First-principles data

| Crystal | Symmetry | Case | Functional | Remark | Result |
|---|---|---|---|---|---|
| SrCu₂O₃ | Cmmm | N substituting for O (N_O) (3-fold site), 1 in 18 | SCAN+rVV10 | doubtful: it includes the strain energy of another functional's geometry | substitution energy 3.7 eV |
| (112̄0)-oriented TiNiAl₂ surface | P3m1 | 8.4 Å film | DFT (PBEsol) | - | density of states within about 0.2 eV of the Fermi level 0.777 states/eV per atom |
| SrIrIn₄ | Pmma | - | optB88-vdW | - | density of states within about 0.4 eV of the Fermi level 0.307 states/eV per atom |
| InGa3N2As2 | P3m1 | (11-20) surface, 7.2 Å film | DFT (PBEsol) | - | ionization potential 4.9 eV |
| (010)-oriented CdZnS₂ surface | Pna2₁ | 11.9 Å film | HSE06 hybrid DFT | - | mean distance to the nearest neighbour 2.358 Å; distance between the film's outermost nuclei 10.43 Å; shortest distance between two atoms 2.253 Å |
| In₂S₃ (indium sulfide) | Pbam | ultrathin sheet, 1 layer | DFT-LDA | - | hole mass (harmonic mean over directions) 0.615 m_e |
| BeAg2SnS4 | I-42m | - | r2SCAN+SOC | doubtful: it includes the strain energy of another functional's geometry | formation energy -0.5 eV/atom |
| MoReS₂Se₂ | Pm | ultrathin sheet, 2 layers | r2SCAN+D3(BJ) | - | work function 4.4 eV |
| LaCr2P2 | I4/mmm | (101) surface, 10.7 Å film | r2SCAN meta-GGA | - | magnetic moment 1.2 μB/atom |
| GaAl₂C | P6₃/mmc | - | HSE06 hybrid DFT | - | density of states within about 0.4 eV of the Fermi level 0.156 states/eV per atom |
| Ba3CaW2O6F8 | P1 | - | DFT (PBEsol) | doubtful | electron effective mass 2.93 m_e |
| Ba₅Al₆ | P6̄m2 | neutral Ba self-interstitial (Baᵢ), 33-atom cell, Al-rich | r2SCAN+D4 | - | formation energy 2.3 eV |
| WMnFe₄ | F4̄3m | - | PBEsol+DMFT | - | largest lasting moment of a d shell in the paramagnet 3.390 μB; largest instantaneous moment of a d shell 3.597 μB |
| V₃Au₂ | I4/mmm | neutral missing Au atom (Va_Au), 25-atom cell, Au-rich | vdW-DF-C09 | doubtful: it includes the strain energy of another functional's geometry | formation energy 2.1 eV |
| (101̄1)-oriented TiMo₂ surface | P3̄m1 | 8.9 Å film | r2SCAN meta-GGA | - | work function 3.9 eV |
| Ti₄MoNi | P4/mmm | - | HSEsol | - | calculated band gap 0.0 eV |
| (110)-oriented LaAgCu surface | C2/m | 7.7 Å film | HSE06 hybrid DFT | - | density of states within about 0.2 eV of the Fermi level 0.586 states/eV per atom |
| (101̄0)-oriented La₃FeGa₃Ge₂ surface | P6̄2m | 6.2 Å film | r2SCAN meta-GGA | - | mean distance to the nearest neighbour 2.653 Å; distance between the film's outermost nuclei 4.845 Å; shortest distance between two atoms 2.503 Å |
| CoPdNi₂ | P4/mmm | - | EAM (force field) | without LO-TO splitting | highest zone-center phonon 288 cm-1 |
| double perovskite cesium sodium yttrium chloride | - | neutral missing Cs atom (v_Cs), 30-atom cell, from the pure elements | MACE-MPA-0 (machine-learned potential) | - | formation energy 4.2 eV |
| MgCd₂HgSe₄ | I4̄2m | Sb substituting for Hg (Sb_Hg), 1 in 5 | HSE06 hybrid DFT | - | calculated widest gap near the Fermi level 1.518 eV; calculated gap between filled and empty levels 0.000 eV |
| Co₂ZnSi | - | thin film exposing the (110) face, about 11 Å thick (on the ordered crystal's own axes), with Fe for the outermost Co | HSE06 hybrid DFT | - | density of states within about 0.2 eV of the Fermi level 0.271 states/eV per atom; spin polarisation near the Fermi level 10.46 %; largest spin moment on one atom 2.687 μB |
| CaPS₃ | R3̄ | ultrathin sheet, 1 layer | r2SCAN+D4 | - | hole mass (harmonic mean over directions) 1.976 m_e |
| FeSeS | P2₁3 | - | r2SCAN+rVV10 | - | formation energy -0.5 eV/atom |